Simulation summary

Formula  Case  Functional  Remark  Result
H-terminated Si(110) (apart from the reaction site)  band of the antisymmetric Ge-H stretch of GeH3 bonded to Si (one mode per cell) at the reacting site after the step Ge2H6(g) → GeH3* + GeH3* (at two bonded surface atoms (bare Si and bare Ge)), 1.3 nm² cell  DFT-PBEsol  the product may have lower forms  average length of the stretching bonds 1.540 Å
amorphous Si3N4 with 4.3 NH2 and 4.3 NH per nm²  band of the symmetric Si-C stretch of CH3 bonded to Si (one mode per cell) at the reacting site after the step N-H* + SiMe3(NMe2) → N-SiMe3* + HNMe2, 1.2 nm² cell  r2SCAN+rVV10  one small patch, and a learned potential made the glass; the product may have lower forms  average length of the stretching bonds 1.873 Å; longitudinal Cartesian force constant between the bonded atoms 14.3 eV/Å²
Mo(110)-(2×1)-O with O in threefold hollows at half-monolayer coverage  band of the symmetric Mo-N stretch of NH bonded to two Mo and N (mixed with the skeletal bend at NH bonded to two Mo and N; one mode per cell) at the reacting site after the step N2H4 → NHNH2* + H* (N2H4 dissociates at a bond to H), 1.1 nm² cell  DFT-PBEsol  the product may have lower forms  average length of the stretching bonds 2.131 Å
α-cristobalite SiO$_2$(101) with a single-silanol density of 4.9 nm⁻²  band of the O-H stretch of weakly hydrogen-bonded OH bonded to Si (the higher in wavenumber of 2 such; one mode per cell) at the reacting site after the step O-SiMe3* + ZnEt2 → O-ZnEt* + SiMe3Et (earlier: SiMe3(NMe2) binds at O-H and loses NMe2 as HNMe2), 1.6 nm² cell  r2SCAN+rVV10  the product may have lower forms  average length of the stretching bonds 0.964 Å; longitudinal Cartesian force constant between the bonded atoms 48.0 eV/Å²; H-bond contact distance between H and C 2.30 Å
(10-10) surface of GaN with one NH$_2$ group bonded to each outermost gallium and one hydrogen atom to each outermost nitrogen  band of the Ga-N stretch of NH2 bonded to Ga (2 modes per cell) at the reacting site after the step N-H* + HfCl4 → N-HfCl3* + HCl, 1.0 nm² cell  rev-vdW-DF2  the product may have lower forms  average length of the stretching bonds 1.888 Å
amorphous HfO$_2$ with 6.7 OH/nm²  band of the antisymmetric Hf-O stretch of O bonded to two Hf (one mode per cell) at the reacting site before the step O-HfCl3* + H2O → O-HfCl2(OH)* + HCl (earlier: HfCl4 binds at O-H and loses Cl as HCl), 1.2 nm² cell  rev-vdW-DF2  one small patch, and a learned potential made the glass  average length of the stretching bonds 1.914 Å
clean Ir(111) surface  band of the C-C stretch of CH3 bonded to C (2 modes per cell) at the reacting site after the step ZnEt2 → ZnEt* + Et*, 1.0 nm² cell  DFT-PBEsol  the product may have lower forms  average length of the stretching bonds 1.515 Å
bare Ge(100), with buckled dimers (p(2×2))  band of the Ge-N stretch of N bonded to two C and Ge (mixed with the motion of the slab's own bonds; the lower in wavenumber of 2 such; one mode per cell) at the reacting site after the step Hf(NEtMe)4 → Hf(NEtMe)3* + NEtMe*, 1.3 nm² cell  rev-vdW-DF2  the product may have lower forms  average length of the stretching bonds 1.889 Å
(0001)-oriented α-Al$_2$O$_3$ with a hydroxylated surface (15.3 bridging OH sites/nm²)  band of the symmetric C-H stretch of CH3 bonded to Si (3 modes per cell) at the reacting site before the step O-SiMe3* + TiCl4 → O-TiCl3* + SiMe3Cl (earlier: SiMe3(NMe2) binds at O-H and loses NMe2 as HNMe2), 1.4 nm² cell  rev-vdW-DF2  -  average length of the stretching bonds 1.104 Å
clean Ta(110) surface  band of the C-H stretch of CH bonded to two C and Ta (one mode per cell) at the reacting site after the step RuCp2 → Ru(C5H5)* + C5H5*, 1.2 nm² cell  DFT-PBEsol  the product may have lower forms  average length of the stretching bonds 1.091 Å
amorphous InGaZnO$_4$ with 6.9 OH/nm²  band of the symmetric N-C stretch of CH2 bonded to C and N (mixed with the C-C stretch of CH3 bonded to C; rock of CH3 bonded to C; the higher in wavenumber of 2 such; one mode per cell) at the reacting site before the step O-H* + O-SiH2(NEt2)* → (O)2SiH2* + HNEt2 (earlier: SiH2(NEt2)2 binds at O-H and loses NEt2 as HNEt2), 1.2 nm² cell  DFT-PBEsol  one small patch, and a learned potential made the glass  average length of the stretching bonds 1.470 Å
bare Ru(0001)  band of the antisymmetric Si-C stretch of CH3 bonded to Ru and Si (one mode per cell) at the reacting site after the step SiHMe3 → SiMe3* + H*, 1.0 nm² cell  r2SCAN+rVV10  the product may have lower forms  average length of the stretching bonds 1.924 Å; longitudinal Cartesian force constant between the bonded atoms 9.3 eV/Å²